With DFT-PBEsol, we obtain for CaHfNbIr2 (space group I-4m2, No. 119) a min. optical phonon freq. at Γ (imag. as negative) of 110.7 cm⁻¹, a phonon-induced electrical resistivity parallel to the basal plane at 300 K of 25.77 μΩ·cm, a phonon-limited resistivity along the c axis at 300 K of 28.64 μΩ·cm, a λe-ph of 0.248 and an average distance an electron travels between collisions at 300 K of 7.547 nm. With PET-OMat-S (machine-learned potential), we obtain for TlNiF6 (space group R-3, No. 148) a min. optical phonon freq. at Γ (imag. as negative) of 122.6 cm⁻¹.